1. cobalt monoboride in #194: DFT (PBEsol) elastic Debye temperature θ<sub>D</sub> 744.0 K; vs measured: CoB (Pnma): Debye temperature 696 K (calorimetric, low-temperature specific heat)